Simulation summary

Compound & Case & Functional & Spin-up minus spin-down electron count in the atom's Voronoi cell [electrons] \\
\hline
m-hafnium dioxide & Lu$_\text{Hf}$–Cu$_\text{i}$ center, charge +1, spin 1/2, about C1 symmetry, nucleus: Hf with 7 O at 2.05 to 2.24 Å and 1 Cu at 2.55 Å, 2.55 Å from the atom with the most spin & r2SCAN on HSE06 geometries & -0.006 \\